Simulation summary

interstitial O near the interface of SiO2 on 4H-SiC(11-20), 0.8 Å into the amorphous SiO2 from interface 2, bonded to 3 Si at charge +2, bonded to 2 Si at charge -2 | HISS (remark: one site in one model; shallow levels aren't counted; includes a wider rearrangement of the stack; involves a charge that breaks a bond of the interface's own; probably a metastable form; the defect moves or rebonds away from this site; its depth differs with its charge) | stable charge state at the VBM of 4H-SiC 2 e